First-principles data

Within PBEsol on HSE06 geometries, the complex formed by a Sc atom occupying a Hf lattice site and a Ta atom occupying a Hf lattice site in ZrHfO4 [Pc] (polar orthorhombic phase, Hf and Zr in alternate (001) planes, charge -1, spin 1/2, about C1 symmetry, nucleus: Zr with 7 O at 2.04 to 2.26 Å, 3.44 Å from the atom with the most spin) (remark: hardly checked against measurements for such a metal; the isotropic part is numerically unsure by about 3 MHz; the isotropic part lacks core polarization) is found to have a ⁹¹Zr isotropic hyperfine coupling constant of -6.92 MHz.
Within rev-vdW-DF2//r2SCAN+rVV10, atomic N adsorbed on GaN(0001), with three F for every four top Ga atoms (coverage of 0.95 nm⁻²) (remark: not checked against measurements; the slab has an unscreened polarization field; a bond of the surface opens) is found to have an adsorption energy E_ads (negative = exothermic) of -2.24 eV and an adsorption energy referenced to half a gas-phase N2 molecule of 2.92 eV.
An O atom (bonded to H and C; donating an H bond to O) of intact adsorbed acetic acid on hexagonal La2O3(0001) hydroxylated to 10.0 OH groups/nm² (surface coverage 0.83 nm⁻²) was studied in r2SCAN+rVV10 (remark: one of several forms of this termination; the surface is metastable, as it has a lower form; at best metastable, as a reacted form is lower; a bond of the surface opens), where its interatomic distance between bonded O and H atoms equals 1.01 Å, its interatomic distance between bonded O and C atoms equals 1.37 Å, its hydrogen-bond distance from the donated H to the O acceptor equals 1.57 Å and its vertical distance above the highest heavy atom of the adsorbate-free surface equals 1.7 Å.
Within ωB97M-V/SMD//B3LYP-D4, the aqueous cleavage of the Ge-O bond of GeH2(GeH3)-OH (a cluster model of germanium) by HF with H3O⁺ (with 3 extra water molecules treated explicitly, 1 mol L⁻¹ preassembled etchant, via an associative pathway) (remark: this method missed its lab check; rough, as its top isn't a saddle) is found to have a Gibbs free energy barrier at 25 °C (largest rise from the reactants or any preceding minimum) of 10.9 kJ/mol and a log10(k_Eyring/s⁻¹) per bond at 25 °C with 1 mol/L pre-associated etchant of 10.9.